DFT results

| crystal | system | method | remark | 0 K thermochemical threshold energy [eV] |
|---|---|---|---|---|
| the gas-phase dissociative electron attachment e⁻ + SiHMe(OEt)2 → SiH(OEt)2 + CH3⁻ | - | r²SCAN-D4//ωB97X-D3(BJ) | not checked against measurements | 3.84 |
| the gas-phase ion-pair formation e⁻ + WOCl4(OMe2) → WOCl3(OMe2)⁺ + Cl⁻ + e⁻ | - | PBE0-D3(BJ)//ωB97X-D3(BJ) | not checked against measurements | 6.67 |
| gas-phase dissociative electron attachment e⁻ + AlBr3(thf) → AlBr2(thf)⁻ + Br | thf: tetrahydrofuran | ωB97M-V//ωB97X-D3(BJ) | not checked against measurements | 2.91 |
| gas-phase ion-pair formation e⁻ + RuEt(CO) → RuEt⁻ + CO⁺ + e⁻ | - | ωB97M-V//ωB97X-D3(BJ) | not checked against measurements; spin-contaminated | 15.71 |